Calculated properties

compound & system & functional & remark & transition level below conduction band (+2/0, between each charge's most stable site) [eV] \\
\hline
V_O defect in amorphous In-Zn oxide, In/Zn = 1/3 & mean over samples & HISS & a learned potential made the glass; not checked against measurements; some of its traps are shallow in r2SCAN, and may ionise in a larger cell & -0.12 \\